Calculated properties

crystal; symmetry; case; method; remark; smallest-magnitude principal value of the ²⁹Si hyperfine tensor [MHz]; median-magnitude eigenvalue of A(²⁹Si) [MHz]; ²⁹Si principal hyperfine coupling constant of largest magnitude [MHz]
sinoite (Si2N2O); -; Cr atom occupying a Si lattice site (Cr_Si), charge -1, spin 3/2, about C1 symmetry, nucleus: Si with 1 O at 1.62 Å and 3 N at 1.66 to 1.74 Å, 3.02 Å from the atom with the most spin; HSE06; the isotropic part lacks core polarization; -5.64; -6.40; -7.85
HfSiO4; I41/amd; F on O's site next to interstitial H, charge -1, spin 1/2, about C1 symmetry, nucleus: Si with 1 H at 1.47 Å, 3 O at 1.65 to 1.67 Å and 1 F at 1.98 Å, 3.59 Å from the atom with the most spin; HSE06; "this charge is never the stable one; the isotropic part lacks core polarization"; -121; -121; -130
4H-SiC; -; complex formed by a S atom occupying a C lattice site and a N atom occupying a C lattice site (S_C–N_C), 4H polytype, charge 0, spin 1/2, on the hexagonal site of C and the quasi-cubic site of C, about Cs symmetry, nucleus: Si with 3 C at 1.84 Å and 1 S at 2.33 Å, with the most spin; HSE06; "probably depends on the cell's size; the isotropic part lacks core polarization"; -34.4; -34.5; -117
h-BN; P63/mmc, hexagonal; complex formed by a Si atom occupying a B lattice site and a Be atom occupying a B lattice site (Si_B–Be_B), at the measured lattice, charge -1, spin 1/2, about C1 symmetry, nucleus: Si with 3 N at 1.66 to 1.70 Å, part of the defect and with the most spin; HSE06; "this charge is never the stable one; the isotropic part lacks core polarization"; -628; -629; -802